DFT results

## monoclinic hafnium(IV) oxide, Co at an interstitial site, spin state with total moment 0 μB for defect charge -1 and 1 μB for defect charge -2
r2SCAN meta-GGA results
remark: a lower electronic state was found; one charge is never the lowest (negative U); one charge would lose its carrier to a band; the host also self-traps holes; such energies were too low in their lab check
vertical emission energy for radiative capture of a hole by the defect in charge state -2: 1.75 eV